Computed values

[PET-MAD-S 1.6 (machine-learned potential)] D022 TaGa3: formation energy = -0.21 eV/atom
[WC] Ba3W2O9 (R-3c) (remark: doubtful: it includes the strain energy of another functional's geometry): formation energy = -2.72 eV/atom
[PBE+D3(BJ)] CdZnSe2 (R3m) (remark: doubtful: it includes the strain energy of another functional's geometry): formation energy = -0.57 eV/atom
[DFT-LDA] Sc3InGaN5 (R3m): formation energy = -1.40 eV/atom
[optB88-vdW] Pt3SeS5 (R3) (remark: doubtful: it includes the strain energy of another functional's geometry): formation energy = -0.49 eV/atom
[PET-OMat-S+D3(BJ) (machine-learned potential)] Sn2Pt2S7Se (Cm), 2D sheet, 1 layer thick: formation energy = -0.41 eV/atom
[r²SCAN] awaruite (Ni3Fe) (remark: doubtful: it includes the strain energy of another functional's geometry): formation energy = -0.12 eV/atom
[r2SCAN+D4] In2SeS (P-3m1): formation energy = -0.71 eV/atom
[r²SCAN] Mn2NiPd3Ge3 (Amm2) (remark: doubtful: it includes the strain energy of another functional's geometry): formation energy = -0.34 eV/atom
[PET-OMat-S (machine-learned potential)] Ga3AlAs3Sb (Pmm2): formation energy = -0.30 eV/atom
[MACE-MPA-0 (machine-learned potential)] AlGaNP (Pmn21): formation energy = -0.49 eV/atom
[SevenNet-0 (machine-learned potential)] ScTaMnCo (P4mm): formation energy = -0.27 eV/atom